Calculations on the (001) surface of Co3RuPd2 [P21/m] with r²SCAN yield a ΔE_ads of undissociated H2O at the r²SCAN level of -0.32 eV. Calculations on the (112) surface plane of Pt5Ga2 [Ibam] with r²SCAN yield a ΔE_ads of undissociated H2O at the r²SCAN level of -0.58 eV. Calculations on the (0001) surface plane of Sc6Rh8Pb3 [P3m1] with r²SCAN yield a ΔE_ads of undissociated H2O at the r²SCAN level of -1.10 eV. Calculations on the (2-1-11) surface plane of Zn7Ga2 [P-31m] with r²SCAN yield a ΔE_ads of undissociated H2O at the r²SCAN level of -0.21 eV. With r²SCAN, we obtain for the (100) surface plane of Na2PdPtCuAg [P-1] a ΔE_ads of undissociated H2O at the r²SCAN level of -0.65 eV. With r²SCAN, we obtain for the (10-2) surface of Pt9Al [P-1] a ΔE_ads of undissociated H2O at the r²SCAN level of -0.77 eV. Calculations on the (21-2) surface of LiPt4Cu7 [P2/m] with r²SCAN yield a ΔE_ads of undissociated H2O at the r²SCAN level of -0.64 eV. Calculations on the (100) surface plane of ordered CoGe0.3Si0.7 [Pmc21] with r²SCAN yield a ΔE_ads of undissociated H2O at the r²SCAN level of -0.59 eV.